Simulation summary

| compound | theory | result |
|---|---|---|
| Σ3(112) GB of W with H_i at site 3 and P_W at the tight site | HSE06 (VASP, on a learned potential's structure, coarse mesh) | segregation energy normalised per defect -0.55 eV; GB energy -0.51 J m-2 |
| Co Σ5(310) grain boundary with C at interstitial site 1 | PET-OMATPES (a learned potential) | segregation energy normalised per defect -0.79 eV; GB energy 0.8 J m-2; excess free volume 0.276 Å |
| a Σ13(510) grain boundary in Mo with S for its roomy atom | LDA (VASP, on a learned potential's structure, mesh ang: 32) | segregation energy normalised per defect -0.53 eV; GB energy 1.58 J m-2 |
| Ru grain boundary on (202̄1) with interstitial hole 2 occupied by O | PET-MAD (a learned potential) | segregation energy normalised per defect -0.96 eV; excess free volume 0.336 Å |
| a Σ9(114) grain boundary in Mo with C in hole 2 | DFT-r2SCAN | segregation energy normalised per defect -2.10 eV; GB energy 0.52 J m-2; excess free volume 0.514 Å |
| Σ13(510) grain boundary in Cu (second structure) with vacancies at both the loose site and the tight site | PET-MAD (a learned potential) | segregation energy normalised per defect -1.07 eV; GB energy 1.15 J m-2; excess free volume 0.218 Å |
| Σ19(116) grain boundary in Cu with C at interstitial site 1 and substitutional C at the loose site | DFT-r2SCAN | segregation energy normalised per defect -1.45 eV; GB energy -0.38 J m-2; excess free volume 0.603 Å; specific resistance 0.386 fΩ m² |
| second variant of the (213̄0) grain boundary in ruthenium with carbon occupying interstice 1 | r2SCAN (our DFT code, on a learned potential's structure, mesh ang: 32) | segregation energy normalised per defect -1.32 eV |
| Σ3(112) molybdenum grain boundary with oxygen segregated to interstitial site 1 | LDA (VASP, on a learned potential's structure, mesh ang: 32) | segregation energy normalised per defect -1.68 eV; GB energy -1.59 J m-2 |
| Rh Σ5(210) GB with Cl substituting for Rh at the expanded site | DFT-r2SCAN | segregation energy normalised per defect -2.13 eV; GB energy -0.64 J m-2; excess free volume 1.69 Å; specific resistance 0.665 fΩ m² |
| Σ13(510) grain boundary in Cu with a vacancy at the loose site and substitutional S at the tight site | DFT-r2SCAN | segregation energy normalised per defect -0.44 eV; excess free volume 1.13 Å; specific resistance 0.532 fΩ m² |
| N-doped Ru (101̄1) grain boundary (dopant at interstitial position 3, cell enlarged 2-fold) | DFT-r2SCAN | segregation energy normalised per defect -0.61 eV; GB energy 0.2 J m-2; excess free volume 0.261 Å |